DFT results

Crystal & Case & Functional & Remark & Result \\
\hline
non-crystalline HfO$_{2}$ layer over a non-crystalline In$_{3}$GaZn$_{2}$O$_{8}$ underlayer & In atom (bonded to 5 O at 2.09 to 2.25 Å; 2.4 Å from the defect's centre; 0.5 Å into the amorphous In3GaZn2O8 from the interface) at an O vacancy with added 2 H (charge +4; 2.1 Å into the amorphous In3GaZn2O8 from the interface) in a stack & HSE06 ΔSCF & atoms' shifts narrowly missed their lab check; one small model of the interface; includes a wider rearrangement of the stack; the passivant doesn't stay bonded at the defect & core-level In 3d binding-energy shift (relative to the mean line inside the amorphous In3GaZn2O8 without the defect) 1.45 eV \\
amorphous mixed oxide of indium, gallium and zinc in the atomic proportions 1:2:1 & In atom (with a share of the trapped electrons; neighbours O at 2.10, 2.10, 2.44 and 2.47 Å; nearest metal Ga at 2.66 Å; 1.86 Å from the defect) at an O vacancy (charge 0; the missing O was bonded to 1 In and 2 Ga; nearest metals Ga at 1.6 Å, In at 1.9 Å, Ga at 2.4 Å, Zn at 2.8 Å and In at 3.6 Å) & HSE06 ΔSCF on r²SCAN geometries & not checked against measurements; a learned potential made the glass & core-level In 3d binding-energy shift (relative to its element's mean in the defect-free film) -0.14 eV \\
non-crystalline In-Ga oxide of metal composition In:Ga = 1:5 & In atom (with a share of the trapped electrons; neighbours O at 2.10, 2.16 and 2.24 Å; nearest metal Ga at 2.64 Å; 1.35 Å from the defect) at an O vacancy (charge 0; the missing O was bonded to 1 In and 2 Ga; nearest metals In at 1.4 Å, Ga at 1.5 Å, Ga at 2.5 Å, In at 3.4 Å and Ga at 3.6 Å) & LAK ΔSCF on r²SCAN geometries & not checked against measurements; a learned potential made the glass & core-level In 3d binding-energy shift (relative to its element's mean in the defect-free film) 0.02 eV \\
non-crystalline In-Zn oxide of metal composition In:Zn = 2:1 & In atom (neighbours O at 2.05, 2.12, 2.15 and 2.22 Å; H at 1.89 Å; nearest metal In at 3.13 Å; 1.89 Å from the defect) at an O vacancy holding one H (charge +1; as H on metal; the missing O was bonded to 3 In and 1 Zn; nearest metals In at 2.0 Å, Zn at 2.2 Å, In at 2.2 Å, In at 2.7 Å and Zn at 3.3 Å) & HSE06 ΔSCF on r²SCAN geometries & not checked against measurements; a learned potential made the glass; without the cell's charged background, about 0.2 eV higher per unit of positive charge & core-level In 3d binding-energy shift (relative to its element's mean in the defect-free film) 0.14 eV \\